Simulation summary

We ran transition-state theory on RPBE//r²SCAN+rVV10 on the reaction GeH3SiH3(g) → GeH3* + SiH3* (dissociative adsorption) at the two atoms of one dimer (bare Si and bare Si) on Si(001) 2x1 (rest of the surface covered with H) (simulation box cross-sectional area: 2.36 nm2) (remark: r2SCAN+rVV10 missed its lab check on barriers; a lower path may exist) and found that its log10 of the reaction rate per free site (s⁻¹) from the gas phase at 1 Torr and 400 °C is -5.5, its log10 of the reaction rate per free site (s⁻¹) from the gas phase at 1 Torr and 600 °C is -3.8, its log10 of the reaction rate per free site (s⁻¹) from the gas phase at 1 Torr and 800 °C is -2.6 and its log10 of the reaction rate per free site (s⁻¹) from the gas phase at 1 Torr and 1000 °C is -1.8.
When the reaction N-Si(SiCl3)(NH2)2* + NH3 → N-Si(NH2)3* + SiHCl3 (co-reactant's ligand exchange; following N-H* + Si2Cl6 → N-Si(SiCl3)Cl2* + HCl and then N-Si(SiCl3)Cl2* + NH3 → N-Si(SiCl3)Cl(NH2)* + HCl and then N-Si(SiCl3)Cl(NH2)* + NH3 → N-Si(SiCl3)(NH2)2* + HCl; the grafted Si is bonded to one NH of the surface; SiCl3 = trichlorosilyl) on β-Si3N4(0001) with 6.0 NH2 and 6.0 NH per nm² (1.50 nm² cell) is calculated with transition-state theory on rev-vdW-DF2//r²SCAN+rVV10 (remark: r2SCAN+rVV10 missed its lab check on barriers), the log10 of the reaction rate per free site (s⁻¹) from the gas phase at 1 Torr and 100 °C is -2.4, the log10 of the reaction rate per free site (s⁻¹) from the gas phase at 1 Torr and 200 °C is -1.6, the log10 of the reaction rate per free site (s⁻¹) from the gas phase at 1 Torr and 300 °C is -1.1, the log10 of the reaction rate per free site (s⁻¹) from the gas phase at 1 Torr and 400 °C is -0.7, the base-10 log of the elementary-step rate constant, in s⁻¹, from the adsorbed initial state at 100 °C is 2.7 and the base-10 log of the elementary-step rate constant, in s⁻¹, from the adsorbed initial state at 200 °C is 4.4.
We ran transition-state theory on r²SCAN+rVV10 on the reaction SiCl4(g) → SiCl3* + Cl* (dissociative adsorption) at the two atoms of one dimer (bare Ge and bare Ge) on chlorine-passivated (2×1) reconstruction of the germanium (001) surface, outside the reaction site (slab model with a 2.56 nm² lateral cell) (remark: this method missed its lab check on barriers) and found that its log10 of the reaction rate per free site in s⁻¹ from the gas at 1 Torr and 300 °C is -1.9, its log10 of the reaction rate per free site in s⁻¹ from the gas at 1 Torr and 400 °C is -1.4, its log10 of the reaction rate per free site in s⁻¹ from the gas at 1 Torr and 500 °C is -1.0, its log10[k(300 °C)/s⁻¹], starting from the adsorbed state is 4.2, its log10[k(400 °C)/s⁻¹], starting from the adsorbed state is 5.3 and its log10[k(500 °C)/s⁻¹], starting from the adsorbed state is 6.2.
When the reaction O-Al(iBu)2* + H2O → O-Al(iBu)(OH)* + isobutane (co-reactant's ligand exchange; following O-H* + Al(iBu)3 → O-Al(iBu)2* + isobutane; the grafted Al is bonded to one O and one OH of the surface) on SiO2(101) (α-cristobalite, 4.9 single silanols/nm²) (simulation box cross-sectional area: 1.63 nm2) is calculated with transition-state theory on HSE06-D3(BJ)//r²SCAN+rVV10 with a ωB97M-V cluster correction (remark: r2SCAN+rVV10 missed its lab check on barriers), the log10 of the reaction rate per free site (s⁻¹) from the gas phase at 1 Torr and 200 °C is 2.5, the log10 of the reaction rate per free site (s⁻¹) from the gas phase at 1 Torr and 300 °C is 2.4, the log10 of the reaction rate per free site (s⁻¹) from the gas phase at 1 Torr and 400 °C is 2.2, the base-10 log of the elementary-step rate constant, in s⁻¹, from the adsorbed initial state at 100 °C is 2.6, the base-10 log of the elementary-step rate constant, in s⁻¹, from the adsorbed initial state at 200 °C is 4.7 and the base-10 log of the elementary-step rate constant, in s⁻¹, from the adsorbed initial state at 300 °C is 6.0.